r2SCAN meta-GGA run on Ag3Sc3HfSe8 in R-3m finished: C11 = 113 GPa, C12 = 37.3 GPa, C13 = 39.3 GPa, C33 = 74.3 GPa, C44 = 5.9 GPa, C14 = -3.1 GPa
r2SCAN meta-GGA run on La2Pt4InSi3 in P-4m2 finished: average atomic basin volume of lanthanum from Bader analysis = 20.5 Å^3, average atomic basin volume of platinum from Bader analysis = 23.6 Å^3, average atomic basin volume of indium from Bader analysis = 16.8 Å^3, average atomic basin volume of silicon from Bader analysis = 13.7 Å^3
r2SCAN meta-GGA run on MgAg2Ga in P4/mmm finished: average QTAIM charge of Mg = 1.59 e, average QTAIM charge of Ag = -0.67 e, average QTAIM charge of Ga = -0.25 e
r2SCAN+rVV10 run on BaSnP in P4/nmm finished: band center ε_3p − EF of occupied P states = -1.85 eV
r2SCAN meta-GGA run on CaSc(BO3)2 in R-3 finished: imaginary part of the dielectric constant due to interband transitions at 3 eV = 0.00, imaginary part of the dielectric constant due to interband transitions at 5 eV = 0.34
r2SCAN meta-GGA run on RbC2O2 in C2/m finished: n-type DOS effective mass = 6.2 m_e, Nc at 300 K = 3.8e+20 cm^-3, CB1–CB2 separation = 0.01 eV, hole effective mass = 4.7 m_e, DOS effective mass m*_DOS (holes) = 11 m_e, effective density of states in the valence band at 300 K = 8.6e+20 cm^-3
r2SCAN meta-GGA run on Ba2Mg3Al in R-3m finished: barium 5p occupation number per atom = 6.0, band center ε_5p − EF of occupied Ba states = -13.98 eV, aluminum 3p occupation number per atom = 3.3, band center ε_3p − EF of occupied Al states = -1.41 eV
r2SCAN meta-GGA run on Na2PtIr2S6 in C2/m finished: platinum 5d occupation number per atom = 8.3, normalized first moment of the occupied Pt 5d projected density of states about the VBM = -4.12 eV, iridium 5d occupation number per atom = 7.6, normalized first moment of the occupied Ir 5d projected density of states about the VBM = -2.56 eV, sulfur 3p occupation number per atom = 4.6, normalized first moment of the occupied S 3p projected density of states about the VBM = -3.72 eV
r2SCAN meta-GGA run on In3Al2F9 in R-3c finished: main component Vzz of the EFG tensor at In = 4.45 ×10²¹ V/m², asymmetry parameter η of the In EFG tensor = 0.75, unsigned quadrupole coupling constant (QCC) of In = 83.1 MHz, highest In NQR frequency = 13.2 MHz, main component Vzz of the EFG tensor at Al = 0.48 ×10²¹ V/m², asymmetry parameter η of the Al EFG tensor = 0.00
r2SCAN+rVV10 run on C12H14Cl2I4N2Pb in P21/c finished: convex hull distance ΔE_hull = 164 meV/atom, cohesion energy = 4.38 eV atom⁻¹, density = 2.96 g/cm³, SOC-corrected formation energy = -0.187 eV atom⁻¹
r2SCAN+rVV10 run on C22H16F6N4O8S2U in P-1 finished: convex hull distance ΔE_hull = 299 meV/atom, cohesion energy = 5.13 eV atom⁻¹, density = 2.34 g/cm³, SOC-corrected formation energy = -0.615 eV atom⁻¹
r2SCAN meta-GGA run on Sc3Mg2Ag4 in P-3m1 finished: C11 = 117 GPa, C12 = 58.4 GPa, C13 = 39.5 GPa, C33 = 146 GPa, C44 = 22.4 GPa, C14 = -12.4 GPa